Simulation summary

When AgGaSiS4 in I-4 is calculated with DFT-r2SCAN, the C11 is 65.6 GPa, the C12 is 23.5 GPa, the C13 is 39.5 GPa, the C33 is 61.5 GPa, the C44 is 27.5 GPa and the C66 is 22.8 GPa.
We ran DFT-r2SCAN on Ga3O3(AsO4) in R3m and found that its C11 is 234 GPa, its C12 is 105 GPa, its C13 is 127 GPa, its C33 is 272 GPa, its C44 is 70.8 GPa and its C14 is -4.8 GPa.
When ordered Cd0.2Zn0.8Te0.8S0.2 in Imm2 is calculated with r2SCAN+rVV10 and r2SCAN, the C11 is 92.4 GPa, the C12 is 26.5 GPa, the C13 is 44.8 GPa, the C22 is 91.6 GPa, the C23 is 44.1 GPa and the C33 is 74.1 GPa.
We ran DFT-r2SCAN on Li7NbO6 in R3 and found that its C15 is 12.2 GPa.
We ran DFT-r2SCAN on Li3VO4 in Pmn2_1 and found that its C11 is 125 GPa, its C12 is 52.7 GPa, its C13 is 45.1 GPa, its C22 is 122 GPa, its C23 is 43.6 GPa and its C33 is 103 GPa.
When ordered InTe0.5Se0.5 in P-6m2 is calculated with r2SCAN+rVV10 and r2SCAN, the C11 is 63.0 GPa, the C12 is 21.4 GPa, the C13 is 11.8 GPa, the C33 is 30.1 GPa and the C44 is 9.9 GPa.
We ran DFT-r2SCAN on Ba4In6O13 in Iba2 and found that its C11 is 191 GPa, its C12 is 90.0 GPa, its C13 is 63.8 GPa, its C22 is 169 GPa, its C23 is 83.8 GPa and its C33 is 195 GPa.
When Pb2NbO2(SeO3)2Cl in P2_1 is calculated with DFT-r2SCAN, the C44 is 25.0 GPa, the C55 is 24.2 GPa, the C66 is 28.9 GPa, the C15 is 6.7 GPa, the C25 is 5.5 GPa and the C35 is -3.3 GPa.